DFT-r2SCAN predicts that Fe31Ca (Fm-3m, #225) has a V/N of 12 Å3/atom.

DFT-r2SCAN predicts that InZn2Zr2 (Cmmm, #65) has a V/N of 19 Å3/atom.

r²SCAN+U predicts that BaFe2O(PO4)2 (Pnma) has a V/N of 14 Å3/atom.

DFT-r2SCAN gives Sc2LiO3 (C2/m, #12) a V/N of 10 Å3/atom.

DFT-r2SCAN predicts that GaIr2Ba3 (P4/mmm, #123) has a V/N of 34 Å3/atom.

r²SCAN+rVV10 gives Ta3CuO8 (C2/m, #12) a V/N of 17 Å3/atom.

DFT-PBEsol predicts that NiZrGe2 (P4/nmm, #129) has a V/N of 16 Å3/atom.

DFT-r2SCAN gives CdAg2SiTe2S2 (C2, #5) a V/N of 26 Å3/atom.